Calculated properties

Ag2 Ge3 Hg3 S6 (I-4m2, #119) was studied in r2SCAN+rVV10, where its second-highest principal plasma energy divided by the highest equals 1, its solar-weighted absorptance of a planar surface equals 56 %, its visible light transmittance of a film 200 nm thick equals 0.00 %, its Q<sub>LSP</sub> (−ε′/ε″) at 555 nm equals 0.00, its spectral reflectance at 555 nm equals 26 % and its polarised reflectance contrast ΔR at 555 nm equals 6 points.
Within r²SCAN, Ba5 Cs1 Nb2 O18 Ta4 (P-6m2, #187) is found to have a second-highest principal plasma energy divided by the highest of 1, a solar-weighted absorptance of a planar surface of 76 %, a visible light transmittance of a film 10 nm thick of 84 %, a Q<sub>LSP</sub> (−ε′/ε″) at 633 nm of 0.00, a spectral reflectance at 633 nm of 15 % and a polarised reflectance contrast ΔR at 633 nm of 8 points.
L12 Cu<sub>3</sub>Au was studied in r²SCAN, where its second-highest principal plasma energy divided by the highest equals 1, its solar-weighted absorptance of a planar surface equals 22 %, its visible light transmittance of a film 10 nm thick equals 39 %, its Q<sub>LSP</sub> (−ε′/ε″) at 633 nm equals 1.14, its spectral reflectance at 633 nm equals 70 % and its polarised reflectance contrast ΔR at 633 nm equals 0 points.
Ge1 P1 Sb1 Sn1 (P4mm, #99) was studied in r²SCAN, where its second-highest principal plasma energy divided by the highest equals 1, its solar-weighted absorptance of a planar surface equals 32 %, its Q<sub>LSP</sub> (−ε′/ε″) at 1064 nm equals 0.82, its spectral reflectance at 1064 nm equals 70 % and its polarised reflectance contrast ΔR at 1064 nm equals 40 points.
Within r²SCAN, Li5Tl2 (R-3m) is found to have a second-highest principal plasma energy divided by the highest of 0.98, a solar-weighted absorptance of a planar surface of 30 %, a visible light transmittance of a film 10 nm thick of 51 %, a Q<sub>LSP</sub> (−ε′/ε″) at 800 nm of 1.62, a spectral reflectance at 800 nm of 79 % and a polarised reflectance contrast ΔR at 800 nm of 5 points.
Within r²SCAN, Al3 La4 (I4/mmm, #139) is found to have a second-highest principal plasma energy divided by the highest of 0.99, a solar-weighted absorptance of a planar surface of 37 %, a visible light transmittance of a film 10 nm thick of 18 %, a Q<sub>LSP</sub> (−ε′/ε″) at 350 nm of 0.68, a spectral reflectance at 350 nm of 58 % and a polarised reflectance contrast ΔR at 350 nm of 3 points.
Within r2SCAN+rVV10, Cu1 Ge2 Hg1 Li4 (P-4m2, #115) is found to have a second-highest principal plasma energy divided by the highest of 1 and a solar-weighted absorptance of a planar surface of 48 %.
Within r²SCAN, Ca3Ta2N4 (P-3m1) is found to have a second-highest principal plasma energy divided by the highest of 1, a solar-weighted absorptance of a planar surface of 48 %, a visible light transmittance of a film 10 nm thick of 47 %, a Q<sub>LSP</sub> (−ε′/ε″) at 633 nm of 0.00, a spectral reflectance at 633 nm of 44 % and a polarised reflectance contrast ΔR at 633 nm of 3 points.
Within r²SCAN, Au3 Li4 Pd1 (Im-3m, #229) is found to have a second-highest principal plasma energy divided by the highest of 1, a solar-weighted absorptance of a planar surface of 20 % and a CIELAB a* − b* of -2.0.
Within r2SCAN+rVV10, Cu2 K1 Se2 (I4/mmm, #139) is found to have a second-highest principal plasma energy divided by the highest of 1, a solar-weighted absorptance of a planar surface of 67 %, a visible light transmittance of a film 10 nm thick of 77 %, a Q<sub>LSP</sub> (−ε′/ε″) at 633 nm of 0.00 and a polarised reflectance contrast ΔR at 633 nm of 5 points.
Nb3 Se1 Te7 W1 (R3m, #160) was studied in r²SCAN, where its second-highest principal plasma energy divided by the highest equals 1, its solar-weighted absorptance of a planar surface equals 63 %, its visible light transmittance of a film 10 nm thick equals 31 %, its Q<sub>LSP</sub> (−ε′/ε″) at 633 nm equals 0.00, its spectral reflectance at 633 nm equals 39 % and its polarised reflectance contrast ΔR at 633 nm equals 3 points.
Bi1 Te1 (Fm-3m, #225) was studied in r2SCAN+rVV10, where its second-highest principal plasma energy divided by the highest equals 1, its solar-weighted absorptance of a planar surface equals 10 %, its visible light transmittance of a film 10 nm thick equals 33 %, its Q<sub>LSP</sub> (−ε′/ε″) at 633 nm equals 3.37, its spectral reflectance at 633 nm equals 88 % and its polarised reflectance contrast ΔR at 633 nm equals 0 points.
Within r²SCAN, Ca1 In2 Rh1 (Cmcm, #63) is found to have a second-highest principal plasma energy divided by the highest of 0.95, a solar-weighted absorptance of a planar surface of 39 %, a visible light transmittance of a film 10 nm thick of 36 %, a Q<sub>LSP</sub> (−ε′/ε″) at 633 nm of 0.36, a spectral reflectance at 633 nm of 56 % and a polarised reflectance contrast ΔR at 633 nm of 20 points.
Ca6 La1 Pt3 (P6<sub>3</sub>mc, #186) was studied in r²SCAN, where its second-highest principal plasma energy divided by the highest equals 0.86, its solar-weighted absorptance of a planar surface equals 42 %, its visible light transmittance of a film 10 nm thick equals 42 %, its Q<sub>LSP</sub> (−ε′/ε″) at 633 nm equals 0.59, its spectral reflectance at 633 nm equals 63 % and its polarised reflectance contrast ΔR at 633 nm equals 2 points.
Within r²SCAN, N6 Ti1 W3 (P6<sub>3</sub>/mcm, #193) (remark: only rough, in a semimetal) is found to have a second-highest principal plasma energy divided by the highest of 1.
Within r²SCAN, Ca4 N9 Ta3 Ti2 (P2/m, #10) is found to have a second-highest principal plasma energy divided by the highest of 0.98, a solar-weighted absorptance of a planar surface of 54 %, a visible light transmittance of a film 200 nm thick of 1 %, a Q<sub>LSP</sub> (−ε′/ε″) at 555 nm of 0.00, a spectral reflectance at 555 nm of 23 % and a polarised reflectance contrast ΔR at 555 nm of 13 points.